Simulation summary

N12 run on monoclinic La₃Pt₄Zn₄ (space group C2/m, No. 12) finished: density of states within about 0.4 eV of the Fermi level = 0.540 states/eV per atom
PBEsol run on tetragonal V₄MoIr₅ (space group P4/mmm, No. 123), (110) slab, 5.8-Å-thick slab finished: surface energy = 3.42 J/m2
HSE06 run on monoclinic InVO₄ (space group C2/m, No. 12), Al incorporated on the In sublattice (site 1 of 2), substituted fraction x = 1/4 finished: substitution energy = -2.86 eV
SevenNet-l3i5 (machine-learned potential) run on orthorhombic MnFePtNi₉ (space group Amm2, No. 38) finished: volume = 11.3 Å³/atom